Q: What does r2SCAN give for La$_{3}$InO$_{6}$ (No. 36)?
A: The maximum directional lattice thermal conductivity at 300 K from the Boltzmann transport equation with r2SCAN is 3.88 W m⁻¹ K⁻¹.

Task: estimate the r2SCAN+rVV10 result for chalcopyrite AgGaS$_{2}$ (No. 122).
Answer: maximum directional lattice thermal conductivity at 300 K from the Boltzmann transport equation with r2SCAN 0.98 W m⁻¹ K⁻¹

Task: estimate the r2SCAN result for ZrSnO$_{4}$ (No. 13) (temperature: 300).
Answer: maximum directional lattice thermal conductivity at 300 K from the Boltzmann transport equation with r2SCAN 13.69 W m⁻¹ K⁻¹, average LTC at 300 K excluding isotope scattering, from r2SCAN Boltzmann transport calculations 12.42 W m⁻¹ K⁻¹, r2SCAN BTE 4ph share of heat-carrying phonon scattering at T = 300 K 2.7 %, phonon mean-free-path at a normalised accumulated thermal conductivity of 0.5 at 300 K (Peierls–Boltzmann equation, r²SCAN) 45.7 nm, BTE-calculated LTC along the a axis at 300 K using r2SCAN 13.53 W m⁻¹ K⁻¹ and r2SCAN lattice thermal conductivity κ$_{L}$ in the b direction at 300 K from the phonon Boltzmann equation 10.00 W m⁻¹ K⁻¹

Q: What does r2SCAN give for MgZn$_{4}$S$_{5}$ (No. 156)?
A: The maximum directional lattice thermal conductivity at 300 K from the Boltzmann transport equation with r2SCAN is 22.89 W m⁻¹ K⁻¹.

Q: What does r2SCAN+rVV10 give for Ge$_{3}$SiTe$_{4}$ (No. 160)?
A: The maximum directional lattice thermal conductivity at 300 K from the Boltzmann transport equation with r2SCAN is 4.00 W m⁻¹ K⁻¹.

Q: What does r2SCAN give for ZnGa$_{2}$GeN$_{4}$ (No. 121)?
A: The maximum directional lattice thermal conductivity at 300 K from the Boltzmann transport equation with r2SCAN is 88.79 W m⁻¹ K⁻¹.

Q: What does r2SCAN give for Ca6N3I2Cl (P-3m1)?
A: The maximum directional lattice thermal conductivity at 300 K from the Boltzmann transport equation with r2SCAN is 4.96 W m⁻¹ K⁻¹.

Task: estimate the r2SCAN+rVV10 result for Sn$_{2}$O$_{3}$ (No. 14) (temperature: 300, grain: 20).
Answer: maximum directional lattice thermal conductivity at 300 K from the Boltzmann transport equation with r2SCAN 13.70 W m⁻¹ K⁻¹, average LTC at 300 K excluding isotope scattering, from r2SCAN Boltzmann transport calculations 9.25 W m⁻¹ K⁻¹, r2SCAN BTE 4ph share of heat-carrying phonon scattering at T = 300 K 3.0 %, phonon mean-free-path at a normalised accumulated thermal conductivity of 0.5 at 300 K (Peierls–Boltzmann equation, r²SCAN) 100.9 nm, BTE-calculated LTC along the a axis at 300 K using r2SCAN 3.51 W m⁻¹ K⁻¹ and r2SCAN lattice thermal conductivity κ$_{L}$ in the b direction at 300 K from the phonon Boltzmann equation 10.32 W m⁻¹ K⁻¹

Task: estimate the r2SCAN result for Bi2WO6 (Pca21) (temperature: 300).
Answer: maximum directional lattice thermal conductivity at 300 K from the Boltzmann transport equation with r2SCAN 2.39 W m⁻¹ K⁻¹, average LTC at 300 K excluding isotope scattering, from r2SCAN Boltzmann transport calculations 1.97 W m⁻¹ K⁻¹, r2SCAN BTE 4ph share of heat-carrying phonon scattering at T = 300 K 12.0 %, phonon mean-free-path at a normalised accumulated thermal conductivity of 0.5 at 300 K (Peierls–Boltzmann equation, r²SCAN) 2.9 nm, BTE-calculated LTC along the a axis at 300 K using r2SCAN 2.27 W m⁻¹ K⁻¹ and r2SCAN lattice thermal conductivity κ$_{L}$ in the b direction at 300 K from the phonon Boltzmann equation 1.22 W m⁻¹ K⁻¹

Task: estimate the r2SCAN result for Ba$_{9}$Nb$_{2}$O(CN$_{2}$)N$_{8}$ (No. 2).
Answer: maximum directional lattice thermal conductivity at 300 K from the Boltzmann transport equation with r2SCAN 0.97 W m⁻¹ K⁻¹

Task: estimate the r2SCAN+rVV10 result for KGe$_{3}$As$_{3}$ (No. 62).
Answer: maximum directional lattice thermal conductivity at 300 K from the Boltzmann transport equation with r2SCAN 5.53 W m⁻¹ K⁻¹ and Δκ$_{L}$/κ$_{L}$ from natural to isotopically pure composition (r2SCAN+vdW, 300 K) 3.65 %

Q: What does r2SCAN+rVV10 give for CdZnGe$_{2}$As$_{4}$ (No. 82)?
A: The maximum directional lattice thermal conductivity at 300 K from the Boltzmann transport equation with r2SCAN is 10.14 W m⁻¹ K⁻¹.

Task: estimate the r2SCAN result for langasite-type Ca$_{3}$Ga$_{2}$Ge$_{4}$O$_{14}$ (temperature: 300).
Answer: maximum directional lattice thermal conductivity at 300 K from the Boltzmann transport equation with r2SCAN 1.50 W m⁻¹ K⁻¹, average LTC at 300 K excluding isotope scattering, from r2SCAN Boltzmann transport calculations 1.24 W m⁻¹ K⁻¹, r2SCAN BTE 4ph share of heat-carrying phonon scattering at T = 300 K 24.0 %, phonon mean-free-path at a normalised accumulated thermal conductivity of 0.5 at 300 K (Peierls–Boltzmann equation, r²SCAN) 1.2 nm, BTE-calculated LTC along the a axis at 300 K using r2SCAN 1.10 W m⁻¹ K⁻¹ and r2SCAN lattice thermal conductivity κ$_{L}$ in the b direction at 300 K from the phonon Boltzmann equation 1.10 W m⁻¹ K⁻¹

Q: What does r2SCAN give for cubic KZnF$_{3}$?
A: The maximum directional lattice thermal conductivity at 300 K from the Boltzmann transport equation with r2SCAN is 3.32 W m⁻¹ K⁻¹.

Task: estimate the r2SCAN result for ZnTa2O6 (P42/mnm).
Answer: maximum directional lattice thermal conductivity at 300 K from the Boltzmann transport equation with r2SCAN 4.67 W m⁻¹ K⁻¹

Task: estimate the r2SCAN result for Ga$_{4}$GeSb$_{2}$Se (No. 121).
Answer: maximum directional lattice thermal conductivity at 300 K from the Boltzmann transport equation with r2SCAN 9.15 W m⁻¹ K⁻¹ and r2SCAN isotope effect P = (κ$_{pure}$ − κ$_{nat}$)/κ$_{nat}$ on the lattice thermal conductivity at 300 K 1.68 %

Task: estimate the r2SCAN result for HgCdO$_{2}$ (No. 12).
Answer: maximum directional lattice thermal conductivity at 300 K from the Boltzmann transport equation with r2SCAN 16.61 W m⁻¹ K⁻¹

Task: estimate the r2SCAN result for ferroelectric LiNbO$_{3}$ (No. 161).
Answer: maximum directional lattice thermal conductivity at 300 K from the Boltzmann transport equation with r2SCAN 5.53 W m⁻¹ K⁻¹

Task: estimate the r2SCAN+rVV10 result for CuGePS (No. 29) (temperature: 300).
Answer: maximum directional lattice thermal conductivity at 300 K from the Boltzmann transport equation with r2SCAN 14.92 W m⁻¹ K⁻¹, average LTC at 300 K excluding isotope scattering, from r2SCAN Boltzmann transport calculations 14.20 W m⁻¹ K⁻¹, r2SCAN BTE 4ph share of heat-carrying phonon scattering at T = 300 K 10.0 %, phonon mean-free-path at a normalised accumulated thermal conductivity of 0.5 at 300 K (Peierls–Boltzmann equation, r²SCAN) 219.8 nm, BTE-calculated LTC along the a axis at 300 K using r2SCAN 13.77 W m⁻¹ K⁻¹ and r2SCAN lattice thermal conductivity κ$_{L}$ in the b direction at 300 K from the phonon Boltzmann equation 13.01 W m⁻¹ K⁻¹

Task: estimate the r2SCAN result for La3Ge2Cl (C2/m) (temperature: 300) (remark: without scattering by electrons; metallic, and in good metals electrons carry most of the heat; the lattice part leaves out scattering by electrons, so may be too high).
Answer: maximum directional lattice thermal conductivity at 300 K from the Boltzmann transport equation with r2SCAN 4.42 W m⁻¹ K⁻¹, average LTC at 300 K excluding isotope scattering, from r2SCAN Boltzmann transport calculations 3.92 W m⁻¹ K⁻¹, BTE-calculated LTC along the a axis at 300 K using r2SCAN 4.40 W m⁻¹ K⁻¹, r2SCAN lattice thermal conductivity κ$_{L}$ in the b direction at 300 K from the phonon Boltzmann equation 4.05 W m⁻¹ K⁻¹ and lattice thermal conductivity along the c axis at 300 K (BTE, r2SCAN) 3.42 W m⁻¹ K⁻¹

Task: estimate the r2SCAN+rVV10 result for AgGa$_{5}$Te$_{8}$ (No. 111).
Answer: maximum directional lattice thermal conductivity at 300 K from the Boltzmann transport equation with r2SCAN 3.43 W m⁻¹ K⁻¹

Q: What does r2SCAN+rVV10 give for KGaSb$_{4}$ (No. 62)?
A: The maximum directional lattice thermal conductivity at 300 K from the Boltzmann transport equation with r2SCAN is 3.37 W m⁻¹ K⁻¹ and the Δκ$_{L}$/κ$_{L}$ from natural to isotopically pure composition (r2SCAN+vdW, 300 K) is 1.42 %.

Task: estimate the r2SCAN result for In$_{4}$SnSe$_{4}$ (No. 205).
Answer: maximum directional lattice thermal conductivity at 300 K from the Boltzmann transport equation with r2SCAN 2.83 W m⁻¹ K⁻¹

Q: What does r2SCAN+rVV10 give for Bi$_{2}$GeO$_{5}$ (No. 36)?
A: The maximum directional lattice thermal conductivity at 300 K from the Boltzmann transport equation with r2SCAN is 2.28 W m⁻¹ K⁻¹.

Task: estimate the r2SCAN result for SrTiTeO$_{6}$ (No. 149).
Answer: maximum directional lattice thermal conductivity at 300 K from the Boltzmann transport equation with r2SCAN 6.93 W m⁻¹ K⁻¹ and r2SCAN isotope effect P = (κ$_{pure}$ − κ$_{nat}$)/κ$_{nat}$ on the lattice thermal conductivity at 300 K 0.72 %

Q: What does r2SCAN give for Cu$_{2}$CdSnTe$_{3}$S (No. 8)?
A: The maximum directional lattice thermal conductivity at 300 K from the Boltzmann transport equation with r2SCAN is 4.38 W m⁻¹ K⁻¹.

Q: What does r2SCAN give for SrCu$_{2}$O$_{2}$ (No. 141)?
A: The maximum directional lattice thermal conductivity at 300 K from the Boltzmann transport equation with r2SCAN is 2.65 W m⁻¹ K⁻¹.

Task: estimate the r2SCAN+rVV10 result for Ag2Ga2Te3S (C2).
Answer: maximum directional lattice thermal conductivity at 300 K from the Boltzmann transport equation with r2SCAN 0.84 W m⁻¹ K⁻¹

Q: What does r2SCAN give for TlZn$_{3}$GaO$_{6}$ (No. 160)?
A: The maximum directional lattice thermal conductivity at 300 K from the Boltzmann transport equation with r2SCAN is 19.76 W m⁻¹ K⁻¹.

Q: What does r2SCAN+rVV10 give for CdAl$_{4}$Sb$_{4}$S (No. 160)?
A: The maximum directional lattice thermal conductivity at 300 K from the Boltzmann transport equation with r2SCAN is 15.17 W m⁻¹ K⁻¹.

Task: estimate the r2SCAN result for CaTe$_{2}$O$_{5}$ (No. 14).
Answer: maximum directional lattice thermal conductivity at 300 K from the Boltzmann transport equation with r2SCAN 1.84 W m⁻¹ K⁻¹

Task: estimate the r2SCAN result for BiWSbO$_{6}$ (No. 5).
Answer: maximum directional lattice thermal conductivity at 300 K from the Boltzmann transport equation with r2SCAN 3.71 W m⁻¹ K⁻¹